Computed values

Crystal  Case  Theory  Remark  Result
Mg diffusion in bulk Ru  -  PBEsol  the same calculation in r2SCAN missed its lab check  Qd, including any defect formation 5.16 eV
Pt diffusion along the Σ11 (113)[1-10] symmetric tilt grain boundary in fcc Ir  -  RPBE  the same calculation in r2SCAN missed its lab check  activation energy for diffusion along [11̄0] (including any defect formation energy) 2.47 eV; activation energy for diffusion along [332̄] (including any defect formation energy) 3.46 eV; minimum activation energy over directions, referenced to bulk diffusion -1.43 eV; ΔQ + E_seg for the direction of lowest activation energy, with ΔQ = Qgb − Q_bulk -1.61 eV
Zn GB diffusion in bcc Mo (along the Σ3(112)[11̄0] STGB)  -  RPBE  the same calculation in r2SCAN missed its lab check  activation energy for diffusion along [11̄0] (including any defect formation energy) 3.71 eV; activation energy for diffusion along [111̄] (including any defect formation energy) 3.49 eV; minimum activation energy over directions, referenced to bulk diffusion -0.43 eV; ΔQ + E_seg for the direction of lowest activation energy, with ΔQ = Qgb − Q_bulk -0.59 eV
diffusion of O along the Σ11 (113)[11̄0] symmetric tilt GB in fcc Al  -  RPBE  the same calculation in r2SCAN missed its lab check  activation energy for diffusion along [11̄0] (including any defect formation energy) 0.64 eV; activation energy for diffusion along [332̄] (including any defect formation energy) 0.86 eV; minimum activation energy over directions, referenced to bulk diffusion -0.37 eV; ΔQ + E_seg for the direction of lowest activation energy, with ΔQ = Qgb − Q_bulk -0.46 eV
interfacial diffusion of Pt at the Cu(111)/TaN(0001) coincidence interface with Ta-terminated WC-type TaN  matched at 4:3 surface cells, rotated by 30°, TaN strained by -0.6% and -0.6%  RPBE  the same calculation in r2SCAN missed its lab check; an idealized interface; may depend on the cell's width  activation energy for diffusion along [1̄01] (including any defect formation energy) 1.25 eV; activation energy for diffusion along [12̄1] (including any defect formation energy) 1.25 eV; minimum activation energy over directions, referenced to bulk diffusion -0.80 eV; ΔQ + E_seg for the direction of lowest activation energy, with ΔQ = Qgb − Q_bulk -1.25 eV
Ir diffusing along the Rh(111)/TiN(111) CSL interface (Ti termination)  matched at 16:13 surface cells, rotated by 13.9°, TiN strained by -0.4% and -0.4%  r²SCAN  this method missed its lab check; an idealized interface; metastable, as the host can rebuild around the defect  activation energy for diffusion along [1̄01] (including any defect formation energy) 3.40 eV; activation energy for diffusion along [12̄1] (including any defect formation energy) 3.40 eV; minimum activation energy over directions, referenced to bulk diffusion -0.67 eV; ΔQ + E_seg for the direction of lowest activation energy, with ΔQ = Qgb − Q_bulk -0.73 eV
Ru self-diffusion along the coincidence interface of Ru(0001) with N-terminated TiN(111)  matched at 16:13 surface cells, rotated by 13.9°, TiN strained by 0.3% and 0.3%  PBEsol  the same calculation in r2SCAN missed its lab check; an idealized interface  activation energy for diffusion along [21̄1̄0] (including any defect formation energy) 3.53 eV; activation energy for diffusion along [011̄0] (including any defect formation energy) 3.53 eV; minimum activation energy over directions, referenced to bulk diffusion -2.04 eV
W diffusion along the coincidence interface of Mo(001) with TiN(001)  matched at 8:9 surface cells, rotated by 45°, TiN strained by -0.7% and -0.7%  PBEsol  the same calculation in r2SCAN missed its lab check; an idealized interface  activation energy for diffusion along [010] (including any defect formation energy) 2.44 eV; activation energy for diffusion along [1̄00] (including any defect formation energy) 2.44 eV; minimum activation energy over directions, referenced to bulk diffusion -2.03 eV; ΔQ + E_seg for the direction of lowest activation energy, with ΔQ = Qgb − Q_bulk -1.87 eV
Sn diffusion along the Σ3(112)[11̄0] symmetric tilt GB in fcc Rh  -  r²SCAN  this method missed its lab check  activation energy for diffusion along [11̄0] (including any defect formation energy) 2.41 eV; activation energy for diffusion along [111̄] (including any defect formation energy) 2.56 eV; minimum activation energy over directions, referenced to bulk diffusion -1.01 eV; ΔQ + E_seg for the direction of lowest activation energy, with ΔQ = Qgb − Q_bulk -1.31 eV
diffusion of Zn along the Mo(110)–β-Si₃N₄(0001) coincidence boundary  matched at 15:2 surface cells, rotated by 19.5°, Si3N4 strained by 3.6% and 1.5%  r²SCAN  this method missed its lab check; an idealized interface  activation energy for diffusion along [1̄11] (including any defect formation energy) 3.64 eV; activation energy for diffusion along [11̄2] (including any defect formation energy) 3.64 eV; minimum activation energy over directions, referenced to bulk diffusion -0.72 eV; ΔQ + E_seg for the direction of lowest activation energy, with ΔQ = Qgb − Q_bulk -1.49 eV
Si diffusion along the Σ3 (110) twist grain boundary in bcc W  -  r²SCAN  this method missed its lab check  activation energy for diffusion along [11̄2] (including any defect formation energy) 4.57 eV; activation energy for diffusion along [11̄1̄] (including any defect formation energy) 4.51 eV; minimum activation energy over directions, referenced to bulk diffusion -0.74 eV; ΔQ + E_seg for the direction of lowest activation energy, with ΔQ = Qgb − Q_bulk -1.09 eV
Cl diffusion along the coincidence interface of Cu(111) with Ta-terminated trigonal Ta2N(0001)  matched at 13:9 surface cells, rotated by 13.9°, Ta2N strained by -1.2% and -1.2%  r²SCAN  this method missed its lab check; an idealized interface  activation energy for diffusion along [1̄01] (including any defect formation energy) 1.81 eV; activation energy for diffusion along [12̄1] (including any defect formation energy) 1.81 eV; minimum activation energy over directions, referenced to bulk diffusion 0.37 eV; ΔQ + E_seg for the direction of lowest activation energy, with ΔQ = Qgb − Q_bulk -0.57 eV
diffusion of B along the Rh(111)–β-Si₃N₄(0001) coincidence boundary  matched at 25:3 surface cells, rotated by 30°, Si3N4 strained by 2% and 2%  RPBE  the same calculation in r2SCAN missed its lab check; an idealized interface  activation energy for diffusion along [1̄01] (including any defect formation energy) 1.34 eV; activation energy for diffusion along [12̄1] (including any defect formation energy) 1.34 eV; minimum activation energy over directions, referenced to bulk diffusion -0.71 eV; ΔQ + E_seg for the direction of lowest activation energy, with ΔQ = Qgb − Q_bulk -1.51 eV
Mn diffusion along the Σ27 (115)[1-10] symmetric tilt grain boundary in fcc Cu  -  PBEsol  the same calculation in r2SCAN missed its lab check  activation energy for diffusion along [11̄0] (including any defect formation energy) 1.72 eV; activation energy for diffusion along [552̄] (including any defect formation energy) 1.89 eV
C diffusion along the coincidence interface of Cu(001) with TiN(001)  matched at 13:9 surface cells, rotated by 33.7°, TiN strained by 1.5% and 1.5%  PBEsol  the same calculation in r2SCAN missed its lab check; an idealized interface  activation energy for diffusion along [110] (including any defect formation energy) 1.19 eV; activation energy for diffusion along [1̄10] (including any defect formation energy) 1.19 eV; minimum activation energy over directions, referenced to bulk diffusion 0.00 eV; ΔQ + E_seg for the direction of lowest activation energy, with ΔQ = Qgb − Q_bulk -1.27 eV
O diffusion along the Σ9 (221)[11̄0] STGB in fcc Au  -  PBEsol  the same calculation in r2SCAN missed its lab check  activation energy for diffusion along [11̄0] (including any defect formation energy) 0.07 eV; activation energy for diffusion along [114̄] (including any defect formation energy) 0.74 eV; minimum activation energy over directions, referenced to bulk diffusion -0.55 eV; ΔQ + E_seg for the direction of lowest activation energy, with ΔQ = Qgb − Q_bulk -1.11 eV
H diffusing along the Ir(111)/TiN(111) CSL interface (N termination)  matched at 16:13 surface cells, rotated by 13.9°, TiN strained by 0.8% and 0.8%  r²SCAN  this method missed its lab check; an idealized interface  activation energy for diffusion along [1̄01] (including any defect formation energy) 0.91 eV; activation energy for diffusion along [12̄1] (including any defect formation energy) 0.91 eV; minimum activation energy over directions, referenced to bulk diffusion 0.61 eV; ΔQ + E_seg for the direction of lowest activation energy, with ΔQ = Qgb − Q_bulk -0.56 eV
grain boundary diffusion of O along the Σ5 (210)[001] symmetric tilt grain boundary in fcc Ag  -  RPBE  the same calculation in r2SCAN missed its lab check  activation energy for diffusion along [001] (including any defect formation energy) 0.17 eV; activation energy for diffusion along [12̄0] (including any defect formation energy) 0.21 eV; minimum activation energy over directions, referenced to bulk diffusion -0.19 eV; ΔQ + E_seg for the direction of lowest activation energy, with ΔQ = Qgb − Q_bulk -0.66 eV
O diffusion along the coincidence interface of Ru(0001) with Si-terminated 3C-SiC(111)  matched at 4:3 surface cells, rotated by 30°, SiC strained by 1.4% and 1.4%  RPBE  the same calculation in r2SCAN missed its lab check; an idealized interface  activation energy for diffusion along [21̄1̄0] (including any defect formation energy) 1.49 eV; activation energy for diffusion along [011̄0] (including any defect formation energy) 1.49 eV; minimum activation energy over directions, referenced to bulk diffusion 0.50 eV; ΔQ + E_seg for the direction of lowest activation energy, with ΔQ = Qgb − Q_bulk -2.09 eV